Within r²SCAN, the (10-14) surface plane of hexagonal LiWN2 [P6_3/mmc, #194] is found to have a specific surface energy of 1.11 J/m^2.
Within r²SCAN+rVV10, Zn3SiP2Se2 [P-4m2] is found to have a volume per atom of 20.5 Å³ per atom.
Within Boltzmann equation in r²SCAN+rVV10, ScBr2F [Immm] (temperature: 300) is found to have a mean κ_lat at T = 300 K obtained by solving the phonon Boltzmann equation with r2SCAN force constants of 6.18 W/m·K, a lowest directional κ_L at 300 K (r2SCAN, phonon BTE) of 0.88 W/m·K, a lattice thermal conductivity anisotropy κ_max/κ_min at 300 K (dispersion-corrected r2SCAN) of 10.7, a mean fractional phonon linewidth ⟨Γ/ω⟩ at T = 300 K from vdW-corrected r²SCAN of 2.8 % and an off-diagonal share of the lattice thermal conductivity at 300 K from r2SCAN Boltzmann transport of 2.00 %.
orthorhombic AlGe [Pbca, #61] was studied in r²SCAN, where its net spin moment equals 0.00 μB/atom.
MgZrH4 [R-3m] was studied in r²SCAN, where its net spin moment equals 0.00 μB/atom.
The (310) surface plane of tetragonal Cs2AgGaBr4Cl2 [I4/mmm, #139] was studied in r²SCAN+rVV10 (remark: perhaps lowered by a distortion), where its specific surface energy equals 0.27 J/m^2.
Within r²SCAN+rVV10, the (101) surface plane of monoclinic Na2MgSiS4 [Pc, #7] is found to have a specific surface energy of 0.44 J/m^2.
Within r²SCAN, triclinic TlRh5S8 [P-1, #2] (temperature: 300) is found to have a r2SCAN Boltzmann-transport lattice thermal conductivity κ_l along the best-conducting direction at 300 K of 3.90 W/m·K, a direction-averaged phonon thermal conductivity of the isotopically pure crystal at 300 K from the Boltzmann transport equation with r2SCAN of 2.05 W/m·K, a r2SCAN BTE 4ph share of heat-carrying phonon scattering at T = 300 K of 7.7 %, a phonon mean-free-path at a normalised accumulated thermal conductivity of 0.5 at 300 K (Peierls–Boltzmann equation, r²SCAN) of 6.7 nm, a κ_ph,a (300 K, r2SCAN BTE) of 3.90 W/m·K and a component of the lattice thermal conductivity tensor along b at 300 K (DFT-r2SCAN, BTE) of 1.03 W/m·K.